First-principles data

Crystal	System	Functional	Remark	Result
O<sub>2</sub> on CO-precovered Ir(111) (7.8 CO/nm²)	in-plane cell area 1.03 nm²	r²SCAN+rVV10//rev-vdW-DF2	the same calculation in rev-vdW-DF2 missed its lab check on clean surfaces	energy of adsorption (negative = exothermic) -1.30 eV; ΔE<sub>ads</sub> relative to the clean surface (positive = weaker adsorption) 0.24 eV
SiH<sub>2</sub>Cl<sub>2</sub>/TaSi<sub>2</sub>(10-12) (Si termination, N(CH<sub>3</sub>)<sub>2</sub> precoverage 3.9 nm⁻²)	in-plane cell area 1.53 nm²	r²SCAN+rVV10//rev-vdW-DF2	the same calculation in rev-vdW-DF2 missed its lab check on clean surfaces; an adsorbed state may be short-lived; it may split as it lands	energy of adsorption (negative = exothermic) -0.38 eV
ZnEt2 adsorbed on GaAs(100)-(2×2), ending in As-S pairs	molecular adsorption, coverage 0.78 nm⁻²	RPBE-D3//r²SCAN+rVV10	not checked against measurements; at best metastable, as a reacted form is lower in r2SCAN+rVV10	adsorption energy, defined as E(adsorbate/surface) − E(surface) − E(free adsorbate) -0.82 eV
acetylacetone (enol) adsorbed on bare amorphous HfO2	molecular adsorption, coverage 0.84 nm⁻²	HSE06-D3//r²SCAN+rVV10	not checked against measurements; one small patch, and a learned potential made the glass; at best metastable, as a reacted form is lower in r2SCAN+rVV10	adsorption energy, defined as E(adsorbate/surface) − E(surface) − E(free adsorbate) -2.49 eV
RuCl2(CO)3 adsorbed on Ru/Si-terminated CsCl-type RuSi(110) precovered with 16.5 Ru per nm²	in-plane cell area 0.97 nm²	RPBE//rev-vdW-DF2	the same calculation in rev-vdW-DF2 missed its lab check on clean surfaces; the program warned about an electronic state; an adsorbed state may be short-lived; it may split as it lands	energy of adsorption (negative = exothermic) -3.73 eV; ΔE<sub>ads</sub> relative to the clean surface (positive = weaker adsorption) -2.55 eV
SiH<sub>4</sub> on (CH<sub>3</sub>)<sub>3</sub>CN-precovered Mo(321) (3.0 (CH<sub>3</sub>)<sub>3</sub>CN/nm²)	in-plane cell area 1.67 nm²	RPBE//rev-vdW-DF2	the same calculation in rev-vdW-DF2 missed its lab check on clean surfaces; the layer rearranges into a higher form than its reference, and a lower one may exist; an adsorbed state may be short-lived; it may split as it lands; the layer has a lower arrangement that the search missed; the search may have missed a lower arrangement of the layer	energy of adsorption (negative = exothermic) -0.20 eV
Ta(NMe2)5 adsorbed on bare GaN(10-10)	molecular adsorption, coverage 0.55 nm⁻²	ωB97M-V//r²SCAN+rVV10	not checked against measurements; at best metastable, as a reacted form is lower in r2SCAN+rVV10	adsorption energy, defined as E(adsorbate/surface) − E(surface) − E(free adsorbate) -2.78 eV
Ni(dmap)2 adsorbed on Al/Ni-terminated NiAl(110) precovered with 1.8 dmap per nm²	1.64 nm² cell, dmap: 1-dimethylamino-2-propoxide	RPBE//rev-vdW-DF2	the same calculation in rev-vdW-DF2 missed its lab check on clean surfaces; the search may have missed a lower arrangement of the layer	energy of adsorption (negative = exothermic) 0.56 eV
Ru(acac)3 adsorbed on Al-terminated RuAl(100) precovered with 2.5 CH3 per nm²	1.61 nm² cell, acac: acetylacetonate	rev-vdW-DF2	this method missed its lab check on clean surfaces	energy of adsorption (negative = exothermic) -3.67 eV; ΔE<sub>ads</sub> relative to the clean surface (positive = weaker adsorption) -0.18 eV
SiH<sub>2</sub>Cl<sub>2</sub> adsorbate on Si-terminated CoSi<sub>2</sub>(111) bearing 5.4 Co atoms nm⁻²	in-plane cell area 1.12 nm²	r²SCAN+rVV10//rev-vdW-DF2	the same calculation in rev-vdW-DF2 missed its lab check on clean surfaces; may include the slab's own magnetism; an adsorbed state may be short-lived; it may split as it lands	energy of adsorption (negative = exothermic) -2.47 eV
Cl* on Ni-terminated delta-Ni<sub>2</sub>Si(100), axes b < a < c, pre-covered by 3.8 N(CH<sub>3</sub>)<sub>2</sub>*/nm²	in-plane cell area 1.05 nm²	rev-vdW-DF2	this method missed its lab check on clean surfaces; the layer rearranges into a higher form than its reference, and a lower one may exist	energy of adsorption (negative = exothermic) -3.18 eV; ΔE<sub>ads</sub> relative to the clean surface (positive = weaker adsorption) 0.38 eV
atomic F adsorbate on Si-terminated NbSi<sub>2</sub>(10-12) with a preadsorbed F density of 16.3 per nm²	in-plane cell area 1.53 nm²	rev-vdW-DF2	this method missed its lab check on clean surfaces; the surface itself rearranges; the layer rearranges into a higher form than its reference, and a lower one may exist; the layer has a lower arrangement that the search missed; may include a further rebuilding of the surface	energy of adsorption (negative = exothermic) -4.84 eV; ΔE<sub>ads</sub> relative to the clean surface (positive = weaker adsorption) 0.31 eV